First-principles data

RbNaIn4 (P6/mmm) was studied in r2SCAN meta-GGA, where its mean Rb Bader volume equals 31.9 Å^3, its mean Na Bader volume equals 9.8 Å^3 and its mean In Bader volume equals 37.8 Å^3. Ti3ZnAl (Cmcm) was studied in r2SCAN meta-GGA, where its mean Ti Bader volume equals 14.1 Å^3, its mean Zn Bader volume equals 20.2 Å^3 and its mean Al Bader volume equals 18.3 Å^3. Cr4Al13Si4 (F-43m) was studied in r2SCAN meta-GGA, where its mean Cr Bader volume equals 18.9 Å^3, its mean Al Bader volume equals 11.9 Å^3 and its mean Si Bader volume equals 22.0 Å^3. MgSi (Pnma) was studied in r2SCAN meta-GGA, where its mean Mg Bader volume equals 6.8 Å^3 and its mean Si Bader volume equals 30.9 Å^3. CuCo (R-3m) was studied in r2SCAN meta-GGA, where its mean Co Bader volume equals 10.9 Å^3 and its mean Cu Bader volume equals 11.2 Å^3. Cs$_2$SF$_6$ (P-3m1) was studied in r2SCAN meta-GGA, where its mean Cs Bader volume equals 33.4 Å^3, its mean S Bader volume equals 8.0 Å^3 and its mean F Bader volume equals 15.2 Å^3. Cs2RhU3O12 (R-3m) was studied in r2SCAN meta-GGA, where its mean Cs Bader volume equals 39.8 Å^3, its mean Rh Bader volume equals 10.7 Å^3, its mean U Bader volume equals 14.3 Å^3 and its mean O Bader volume equals 15.7 Å^3. NiTeSe$_4$ (C2/m) was studied in r2SCAN+rVV10, where its mean Ni Bader volume equals 10.8 Å^3, its mean Te Bader volume equals 22.0 Å^3 and its mean Se Bader volume equals 25.9 Å^3. Within r2SCAN+U, AmNpO$_3$ (Pnma) is found to have a mean Np Bader volume of 16.7 Å^3, a mean Am Bader volume of 20.3 Å^3 and a mean O Bader volume of 13.8 Å^3. Within r2SCAN meta-GGA, Rh$_2$V$_3$ (I4/mmm) is found to have a mean V Bader volume of 11.1 Å^3 and a mean Rh Bader volume of 17.1 Å^3. Re$_2$O$_{13}$S$_2$ (Pbcm) was studied in r2SCAN+rVV10, where its mean Re Bader volume equals 9.4 Å^3, its mean S Bader volume equals 3.6 Å^3 and its mean O Bader volume equals 14.4 Å^3. Within r2SCAN meta-GGA, AuAg$_5$Y$_6$ (Cmmm) is found to have a mean Y Bader volume of 16.9 Å^3, a mean Ag Bader volume of 29.8 Å^3 and a mean Au Bader volume of 33.2 Å^3.